DFT results

formula, system, theory, remark, result
single-silanol-terminated (101) surface of α-cristobalite SiO2 with a hydroxyl density of 4.9 nm⁻², "etch step (*O)2SnF2 + HCl(g) → (*O)SnClF2 + *OH (HCl breaking the Sn-O back bond; once the site has reacted with 1 HF; Sn in place of the reacting Si atom; the site also has a dative bond to *OH), in-plane cell area of 1.63 nm²", r²SCAN+rVV10, "a lower adsorbed state, with the proton already passed, may exist", ZPE correction to the reactant adsorption energy 0.06 eV
Sn on Ru's site in amorphous Ru50Ta50, mean over sites, DFT-r2SCAN, this method missed its lab check; a learned potential made the glass; only 1 site gave a value; sites were chosen for an easy hop of the host's atom, vacancy-hop activation energy relative to Ru self-diffusion (migration barrier difference minus binding energy) -0.76 eV
AlH2(EtCp) adsorbed on Al/Ir-terminated IrAl(110), -, rev-vdW-DF2, "this method missed its lab check; a bond is so stretched that an adsorbate may be little more than its pieces; a pose with a barely broken bond is lower; some starts fell apart, so it may be short-lived", Ead (negative = bound) -3.37 eV; formation energy referenced to solid Al and gas-phase CH4 and H2 4.35 eV
the gas-phase dissociative electron attachment e⁻ + Hf(OMe)3 → Hf(OMe)2⁻ + OCH3, -, CCSD(T)//ωB97X-D3(BJ), not checked against measurements, minimum energy thermochemically required for the reaction at 0 K 4.68 eV